Relaxed structures from a DFT study of an O vacancy holding one H in amorphous In2O3 (in cells of 150 atoms)

They can include metastable forms and reference structures, such as a clean host or a free molecule. Learned potentials proposed many of the starting structures, and made any amorphous part.

A periodic cell (HIn60O89, charge +1), relaxed in HSE06:
150
Lattice="12.582 0 0 0 12.582 0 0 0 12.582" pbc="T T T"
O 10.63 1.089 0.147
In 6.136 5.756 0.208
In 3.533 8.123 0.215
In 4.965 11.414 0.28
O 7.75 8.366 0.417
O 3.032 12.417 0.391
O 0.374 9.888 0.507
In 11.476 11.806 0.516
O 10.792 3.64 0.572
In 8.637 3.794 0.637
O 6.201 3.674 0.836
In 9.445 6.892 0.779
O 4.094 6.076 0.882
O 11.965 6.558 0.894
O 1.371 4.6 1.021
O 8.998 11.514 0.968
O 4.866 9.482 1.4
O 8.182 1.951 1.67
O 1.261 1.727 1.776
In 5.793 1.868 1.858
In 11.738 2.352 1.868
O 9.995 8.839 1.923
O 2.256 8.246 1.972
O 9.091 5.317 2.054
O 6.492 6.31 2.168
In 1.088 6.489 2.197
In 6.599 8.435 2.232
O 4.979 12.374 2.231
O 11.49 11.356 2.526
In 2.833 0.28 2.585
In 0.435 9.741 2.653
O 3.817 2.252 2.87
In 9.248 10.838 2.929
O 2.147 10.908 2.908
In 1.998 3.492 2.971
In 4.516 6.077 3.052
O 7.172 10.181 3.238
O 12.491 3.742 3.304
O 2.549 5.498 3.319
In 3.632 9.425 3.261
O 12.491 7.838 3.446
O 10.852 1.435 3.49
In 8.72 1.784 3.624
O 5.016 7.988 3.69
In 7.991 5.533 3.826
O 6.38 1.564 3.895
O 8.122 7.667 3.885
In 10.34 8.034 3.852
In 6.149 11.926 3.886
O 8.44 12.438 4.216
In 11.984 12.493 4.331
O 5.551 4.81 4.366
O 8.757 3.58 4.551
O 1.5 0.328 4.704
O 10.162 6.039 4.658
O 4.156 11.091 4.694
In 4.896 2.789 4.795
O 9.624 9.924 4.751
O 12.576 10.472 4.752
In 11.433 4.422 4.902
O 2.667 3.3 5.083
O 2.358 8.75 5.148
In 7.307 9.091 5.206
O 0.515 5.54 5.545
In 0.604 7.587 5.528
In 1.99 10.854 5.502
O 6.743 11.106 5.801
O 11.24 8.16 5.946
O 7.813 5.637 6.081
O 10.75 12.413 6.148
O 4.231 1.039 6.159
In 2.217 1.627 6.216
In 11.052 10.23 6.329
In 5.69 5.621 6.374
O 5.677 8.037 6.373
In 8.49 12.284 6.354
In 9.585 6.847 6.531
O 6.058 3.357 6.585
In 8.283 3.601 6.614
In 2.121 4.734 6.569
O 10.788 3.606 6.737
O 3.662 6.051 6.662
In 4.895 11.57 6.678
In 3.533 8.154 6.886
O 8.434 8.508 6.892
O 0.706 11.051 7.246
O 8.797 1.618 7.314
O 3.431 10.291 7.335
O 0.605 1.545 7.486
In 11.044 1.534 7.517
O 1.293 7.712 7.601
O 3.177 3.022 7.782
In 5.099 2.033 7.944
O 5.912 0.06 8.108
In 6.852 8.074 8.114
O 8.586 11.336 8.125
O 0.803 4.617 8.284
O 6.039 6.083 8.439
O 10.366 6.457 8.363
O 10.981 9.727 8.415
In 0.519 9.408 8.575
O 8.584 4.13 8.684
In 11.141 4.564 8.716
In 1.019 12.469 8.836
O 3.545 8.016 9.057
O 5.997 9.607 9.2
O 11.542 0.187 9.271
O 10.676 2.629 9.432
In 1.893 3.184 9.438
In 8.424 2.153 9.507
In 1.122 6.454 9.533
In 6.964 11.532 9.547
O 6.272 2.368 9.565
In 3.825 10.053 9.568
In 10.051 11.291 9.624
In 10.076 8.081 9.679
In 4.502 6.341 9.818
O 7.97 7.382 9.798
H 4.251 11.757 9.803
In 7.553 5.352 9.948
O 1.585 10.69 9.856
O 2.184 1.192 9.956
O 12.462 8.099 10.036
O 2.767 5.141 10.107
O 8.558 0.201 10.416
O 12.005 5.46 10.438
O 8.708 9.749 10.406
O 5.69 4.864 10.892
In 11.632 1.562 10.967
In 6.813 8.83 11.11
O 0.614 2.98 11.288
O 8.143 2.658 11.535
In 5.729 2.753 11.509
O 5.267 7.47 11.511
O 10.915 10.747 11.465
O 6.462 10.874 11.557
O 3.489 9.921 11.722
O 1.856 7.046 11.831
O 10.349 7.923 11.783
O 3.593 2.981 11.936
In 1.746 11.014 11.938
O 0.468 0.12 11.955
O 8.192 5.566 12.038
In 12.487 8.071 12.108
In 2.066 1.572 12.182
In 2.879 4.939 12.237
In 12.253 4.757 12.32
In 9.337 9.747 12.449
In 8.318 0.685 12.498
O 6.08 0.882 12.568
